DFT results

* PdPt4Ni3 (I4/mmm, tetragonal), +1.5% biaxial strain in the (110) plane: PET-OMat-S (machine-learned potential) energy difference ΔE with respect to the unstrained lattice 6.297 meV atom⁻¹, average in-plane normal stress (+ tensile, − compressive) 4.799 GPa
* Sr2CuSb (Fm-3m, cubic), on the lattice of Sr2AuSb: DFT (r2SCAN) mean NN distance 3.416 Å, average of the 8 shortest interatomic distances from the Cu site 3.416 Å
* TlCu3Se2 (C2/m, monoclinic), +3% biaxial strain in the (001) plane, other dimensions held: hybrid DFT (HSE06) calculated direct gap Eg,dir 1.158 eV, energy difference ΔE with respect to the unstrained lattice 8.932 meV atom⁻¹, average in-plane normal stress (+ tensile, − compressive) 2.154 GPa
* half-Heusler ErNiSb: PET-OMat-S (machine-learned potential) bulk modulus K 93 GPa
* D019 Fe3Ge, -3.6% biaxial strain in the (0001) plane: SevenNet-0 (machine-learned potential) energy difference ΔE with respect to the unstrained lattice 31.76 meV atom⁻¹, average in-plane normal stress (+ tensile, − compressive) -13.12 GPa
* RbCrS2O8 (P-3): MACE-MPA-0 (machine-learned potential) elastic tensor component C44 19.26 GPa, Poisson's ratio νH in the Hill approximation 0.178, longitudinal acoustic velocity (polycrystalline average) 4.566 km/s, polycrystalline shear wave velocity 2.859 km/s, Debye temperature from elastic constants 381.9 K
* Sr2HFBr2 (P-4m2, tetragonal), on the lattice of Ba2HFBr2: DFT-PBEsol electron effective mass 0.49 m0
* SrCaW2O8 (I-4, tetragonal): DFT-PBEsol calculated bandgap 4.15 eV
* Hg2Be3Se3Te2 (Cm, monoclinic): SevenNet-0 (machine-learned potential) atomic volume 24.1 Å^3/atom
* InBi (P4/nmm, tetragonal), +4.5% biaxial strain in the (100) plane: DFT (r2SCAN) lowest zone-center optical phonon frequency (negative if imaginary) 33.46 cm-1
* Ba4Ga (I4/m, tetragonal): hybrid DFT (HSE06) atomic volume 51.9 Å^3/atom
* Ge2SnS3 (P-3m1, trigonal): PET-MAD-S 1.6 (machine-learned potential) atomic volume 21.5 Å^3/atom
* ordered GaTe0.5S0.5 (P4/mmm, tetragonal), at 3 GPa: DFT (r2SCAN) relative change in volume ΔV/V0 -4.128 %
* cyclohexasulfur (S), -1.5% biaxial strain in the (11-20) plane: rev-vdW-DF2 median optical transition energy 4.684 eV, energy difference ΔE with respect to the unstrained lattice 1.175 meV atom⁻¹, average in-plane normal stress (+ tensile, − compressive) -0.495 GPa
* HgPb2SnS4 (C2/m, monoclinic): DFT-PBEsol atomic volume 23.8 Å^3/atom
* C9H8BrNO (P-1, triclinic), at 8 GPa: r²SCAN+D3(BJ) d_max from C to its first coordination shell 1.488 Å, relative change in volume ΔV/V0 -21.99 %